compound, system, method, remark, ΔE_B(Ta 4f7/2) relative to the substrate line [eV], initial-state contribution to the Ta 4f7/2 core-level shift relative to the substrate peak [eV], "Ta 4f7/2 XPS shift due to final-state effects, measured from the substrate's own peak [eV]"
clean cubic TaN(100) in a distorted geometry, "surface Ta atom (bonded to H and 5 N; 0.6 Å below the adsorbate-free surface's top heavy atom) beside intact adsorbed SiH(NMe2)3, adsorption density 0.65 nm⁻²", r²SCAN ΔSCF on r²SCAN+rVV10 geometries, "its lab check passed, but had no case like this; the thin slab distorts; the surface is metastable, as it has a lower form; the slab is probably too thin, so it may be 0.4 eV off", -0.17, -0.32, 0.15